First-principles data

Ag7Ca3Pd2 (R-3m) was studied in DFT-r2SCAN, where its mean Bader charge (Ca) equals 1.39 e, its mean Bader charge (Pd) equals -0.51 e and its mean Bader charge (Ag) equals -0.45 e. Within r²SCAN+rVV10, Bi2Y (Pnma) is found to have a mean Bader charge (Y) of 1.60 e and a mean Bader charge (Bi) of -0.80 e. Sc2IrPt (P4/mmm) was studied in DFT-r2SCAN, where its mean Bader charge (Sc) equals 1.66 e, its mean Bader charge (Ir) equals -1.71 e and its mean Bader charge (Pt) equals -1.61 e. Within r²SCAN+U, MnNbO4 (C2/m) is found to have a mean Bader charge (Mn) of 1.89 e, a mean Bader charge (Nb) of 2.82 e and a mean Bader charge (O) of -1.18 e.